Simulation summary

With HSE06 on r2SCAN geometries, we obtain for a Ga atom (neighbours O at 1.81, 1.82 and 1.84 Å; nearest metal In at 3.20 Å; 1.93 Å from the defect) with the most spin in its sphere at an O vacancy (charge +1; the missing O was bonded to 2 In and 1 Ga; nearest metals Ga at 1.9 Å, In at 2.0 Å, In at 2.7 Å, In at 3.3 Å and In at 3.5 Å) in amorphous In-Ga oxide (In:Ga = 2:1) (remark: not checked against measurements; a learned potential made the glass; it may ionize in a larger cell; this method's Ga and In couplings were 30 to 70% too small in two measured radicals; the isotropic part lacks core polarization; this form is never the stable one in HSE06) an A_iso(⁶⁹Ga) of 1134 MHz, a ⁶⁹Ga hyperfine tensor principal component with the smallest absolute value of 1078 MHz, a principal ⁶⁹Ga HFCC (middle in magnitude) of 1080 MHz and a ⁶⁹Ga HFC tensor principal value of greatest magnitude of 1243 MHz.

Calculations on Cu(111) with one Cu atom 2.1 Å below the surface replaced by N (N moves off-site on relaxation) with r2SCAN+rVV10 on rescaled rev-vdW-DF2 geometries (remark: the same calculation in rev-vdW-DF2 missed its lab check on pure metals) yield a substitutional incorporation energy (N source: gaseous NH3 minus 3/2 H2, Cu sink: crystalline Cu) of 3.44 eV and a ΔE_seg (this site minus the equivalent site at 4.1 Å depth) of -0.24 eV.

Calculations on O on an outer site of N in free-standing monolayer WSi2N4 with rev-vdW-DF2 (remark: such values missed their lab check) yield a transition level (-1/+1) above E_v of 1.49 eV, a transition level (-1/+1) below E_c of 0.59 eV and a charge-state transition energy E(+1/-1) on the absolute vacuum scale of -3.85 eV.

With r2SCAN-D4//ωB97X-D3(BJ), we obtain for gaseous ScCl2(NEtMe) (name: dichloro(ethylmethylamido)scandium) (remark: not checked against measurements) a first vertical ionization energy of 8.56 eV, a first adiabatic ionization energy (cation relaxes to a rearranged structure) of 7.73 eV, a vertical EA of 0.91 eV, an adiabatic electron affinity E_ea of 1.16 eV and an anion vertical detachment energy of 1.33 eV.

With r²SCAN, we obtain for Si-terminated A15 Mo3Si(111) with a flat, clean surface (primitive surface unit cell) a Δd_12/d_12 of -10.1 %.

With HSE, we obtain for antisite Al on the N sublattice in AlN (charge 0, spin 1, about C3v symmetry, nucleus: Al with 4 N at 1.87 to 1.90 Å, 4.88 Å from the atom with the most spin, mean of 6 alike) a quadrupole coupling constant C_Q(²⁷Al) of 2.71 MHz, an asymmetry parameter η of 0.76, a net unpaired spin inside the atomic Voronoi polyhedron of 0.007 electrons, a s-orbital spin population in the atom's PAW sphere of 0.002 electrons, a PAW-sphere p spin population of the atom of 0.003 electrons and a d-projected spin magnetization within the atom's PAW sphere of 0.002 electrons.

Calculations on P at the O position in HfZrO4 (space group P2_1, no. 4) (ordered alloy, 2a site coordinated by 2 Zr, 1 Hf and 1 O at an average distance of 2.21 Å) with r2SCAN with HSE06 band edges (remark: an unsure finite-size correction; the host's gap may be too narrow; this method missed its lab check) yield a transition level (+3/+5) above E_v of 2.46 eV and a transition level (+3/+5) below E_c of 3.24 eV.

Calculations on the reaction Mo((CH3)3CN)2(N(CH3)2)2* + O* → Mo((CH3)3CN)2(CH3NCH2)(N(CH3)2)* + OH* on Mo(321) with harmonic transition-state theory on r2SCAN+rVV10//rev-vdW-DF2 (remark: the same calculation in rev-vdW-DF2 missed its lab check on barriers; only an estimate, as no saddle converged) yield a log10(k_f/s⁻¹) at 200 °C, per site at unit coverages of 2.0, a log10(k_f/s⁻¹) at 300 °C, per site at unit coverages of 3.7, a log10(k_f/s⁻¹) at 400 °C, per site at unit coverages of 5.0 and a log10 of the reverse reaction rate per site in s⁻¹ at unit coverages and 300 °C of -2.9.

With LDA on r2SCAN+rVV10 geometries, we obtain for a shorted capacitor of polar (Pca21) Hf0.5Zr0.5O2 (001) between Ti-ended TiN(111) electrodes (8 cation planes thick, ordered alloy, rock-salt TiN strained to fit the film, abrupt single-domain model, polarization counted from cubic fluorite, with 1/2 F added for each outermost cation at its top interface) (remark: not checked against measurements; sensitive to spin) a ferroelectric modulation of the two-interface mean electron barrier (P↑ minus P↓) of 0.23 eV.

Calculations on the reaction Hf(NEtMe)4 → C12H31HfN4* + H* (by C-H scission; Hf(NEtMe)4 = tetrakis(ethylmethylamido)hafnium) at a full inhibitor layer of pyridine (bound by pyridine → pyridine*; 2.5 per nm²) on clean (0001) facet of Ru (supercell area 1.57 nm², p_gas = 10 Pa) with transition-state theory on r2SCAN+rVV10 (remark: not checked against measurements; the inhibitors move aside, over an unknown barrier; with estimated vibrations) yield an E_a(from adsorbed state, 250 °C) in the Arrhenius rate law of 0.13 eV, a log10(A / s⁻¹) for the reaction from the adsorbed state at 250 °C of 9.7, a log10 k_fwd (k_fwd in s⁻¹, adsorbed reactant) at 250 °C of 8.5, a log10(k_−1/s⁻¹) for the reverse step at 250 °C of 8.8 and a log10 of the reaction probability at 250 °C of -10.1.

Calculations on Cu(hfac)2 adsorbed on Al-terminated θ-CuAl2(001) precovered with 1.6 CH3CH(CH2)CH3 per nm² (1.83 nm² cell, hfac: hexafluoroacetylacetonate) with rev-vdW-DF2 (remark: the surface itself rearranges; an adsorbed state may be short-lived; it may split as it lands; the layer has a lower arrangement that the search missed) yield a maximum O-C bond length within the adsorbate of 1.49 Å, a d_max(C-C) within the adsorbate of 1.52 Å and a maximum C-F bond length within the adsorbate of 1.40 Å.

With r2SCAN + Boltzmann transport, we obtain for CsCl-type NiAl(110) roughened by a half-monolayer strip of its own atoms between two straight steps (step spacing ≈ 12.1 Å, surface cell area 70 Å²) (remark: this method missed its lab check on pure metals) a diffuse scattering fraction 1 - p (0 for specular scattering) of 0.578, a direction-averaged (ρ − ρ_bulk)·d per surface of a thick film of 8.00 μΩ cm nm, a single-surface contribution to Δρ·d in a thick film with [001] current parallel to the steps of 5.78 μΩ cm nm and a single-surface contribution to Δρ·d in a thick film with [1-10] current transverse to the steps of 10.22 μΩ cm nm.

Calculations on wurtzite Al0.75Sc0.25N alloyed with In at 12.5% of the cation sites (fully relaxed, single Al30Sc12In6N48 SQS) with HSE (remark: the same calculation in r2SCAN+rVV10 missed its lab check) yield a kt² of 13.4 %.

With r²SCAN, we obtain for Al on Si's site next to interstitial O in beta-Si3N4 (space group P63/m) (in its lowest form at each charge) (remark: not checked against measurements) an acceptor ionization energy (-1/0) of 0.26 eV, a pressure coefficient of the (0/-1) transition level relative to the valence band maximum of -2 meV/GPa and a d[E_C − ε(0/-1)]/dP of 16 meV/GPa.

Calculations on an interstitial F atom in corundum-type Ga2O3 with HSE yield a shortest F–Ga bond length, q = +3 of 1.89 Å, a shortest F–Ga bond length, q = +1 of 1.90 Å and a shortest F–Ga bond length, q = -1 of 1.88 Å.

Calculations on interstitial C next to interstitial N in diamond cubic Si (space group Fd-3m) (charge 0, spin 1/2, about Cs symmetry, nucleus: Si with 4 Si at 2.33 to 2.36 Å, 3.15 Å from the atom with the most spin, mean of 2 alike) with HSE (remark: the isotropic part lacks core polarization) yield an isotropic hyperfine constant a(²⁹Si) of -35.8 MHz and an axial spin-dipolar term b of the ²⁹Si A-tensor (A∥ = a_iso + 2b) of -4.59 MHz.